Simulation summary

Task: estimate the DFT-HSE06 result for tetragonal CsNaHgTe2 (100) in I-4m2 (11.9 Å film).
Answer: average nearest-neighbour interatomic distance 3.073 Å, separation of the film's two opposite outermost atomic planes 11.68 Å and shortest interatomic distance 2.760 Å

Task: estimate the DFT-PBEsol result for a (100) surface slab of MgScHf (about 8 Å thick, with Zn for the outermost Mg).
Answer: average nearest-neighbour interatomic distance 2.898 Å, thickness between the outermost atoms 6.423 Å and first-neighbor distance from a substitutional site to the film's host atoms 2.821 Å

Task: estimate the DFT-HSE06 result for monoclinic Sr2ZnO3 (001) in C2/c (5.9 Å film).
Answer: average nearest-neighbour interatomic distance 2.078 Å, separation of the film's two opposite outermost atomic planes 4.938 Å and shortest interatomic distance 1.902 Å

Q: What does r2SCAN+D3(BJ) give for a 2D sheet of orthorhombic WMoS4 in Cmm2 (3 layers)?
A: The average nearest-neighbour interatomic distance is 2.400 Å, the thickness between the outermost atoms is 15.70 Å and the average layer-to-layer distance is 6.292 Å.